CO$_6$PtSn [Pmn2$_1$], nonmagnetic calculation
functional: r²SCAN+rVV10
calculated VBM–CBM gap: 1.08 eV

Ce3EuErN5 [P21/m]
functional: DFT (r2SCAN)
atomic volume: 15.9 Å3/atom

Bi$_3$InMnSc [P4/mbm]
functional: r²SCAN+rVV10
heat of formation: -0.24 eV per atom

O$_{24}$Re$_5$V$_5$ [C2]
functional: hybrid DFT (HSE06)
calculated VBM–CBM gap: 1.12 eV

Ge$_7$Ru$_{16}$V$_8$Zn [Fm$\bar{3}$m]
functional: DFT (r2SCAN)
net magnetization: 0.19 μ_B/atom

Fe(OH)3·H2O [R3]
functional: r²SCAN+U+rVV10
G-modulus: 31 GPa
Young's modulus: 77 GPa

Si$_4$W$_3$ [I4/mmm], (112) facet
functional: DFT (r2SCAN)
work function: 4.24 eV

NbO$_3$Sn [Ima2]
functional: r²SCAN+rVV10
atomic volume: 15.0 Å3/atom

monoclinic Ca2GaLaS5 [P21/m, monoclinic]
functional: DFT (r2SCAN)
calculated VBM–CBM gap: 1.94 eV

In$_4$N$_5$Sc [Cmc2$_1$]
functional: DFT (r2SCAN)
calculated VBM–CBM gap: 1.05 eV

AuLuSrTe$_3$ [Cmcm]
functional: r²SCAN+rVV10
crystal density: 7.92 g/cm3
E$_{coh}$: 4.29 eV per atom

Nb3NiSi2 [P42/mmc]
functional: DFT (r2SCAN)
crystal density: 7.14 g/cm3
E$_{compound}$ − E$_{competing}$ phases: 201 meV atom⁻¹
E$_{coh}$: 6.06 eV per atom
total DOS at the Fermi energy: 0.60 per eV per atom

Sr4NiO5 [C2/m], no spin
functional: r²SCAN+U
crystal density: 5.31 g/cm3

Co3Ga4 [P4/mmm], (110) surface
functional: DFT (r2SCAN)
surface energy per unit area: 1.50 J/m^2

Sc$_4$Si$_3$ [Pnma]
functional: DFT (r2SCAN)
heat of formation: -0.80 eV per atom

Hf2Zr2Mn6InGa [P-3m1]
functional: DFT (r2SCAN)
atomic volume: 17.5 Å3/atom